First-principles data

Compound	Space group	Case	Method	Remark	Result
rutile TiO$_2$	P4$_2$/mnm, no. 136	$\mathrm{Co_{Ti}}$ center, total magnetization (μB): 1 for q = 0, 2 for q = -1, metastable minimum for q = -1	HSE06	the same atoms are lower as another defect; a lower electronic state was found; depends on the cell's size; the host also self-traps holes; such energies were too low in their lab check	vertical optical transition energy for hole ionization at q = 0 1.87 eV
HfZrO$_4$	Pc, no. 7	$\mathrm{V_{O}}$–$\mathrm{V_{Zr}}$ complex, O site, 2 Hf + 1 Zr neighbours at a mean 2.11 Å, net moment 1 μB at charge +1 and 0 μB at charge 0, metastable form at charge 0	r2SCAN	the host also self-traps holes; such energies were too low in their lab check	vertical optical transition energy for hole ionization at q = +1 2.26 eV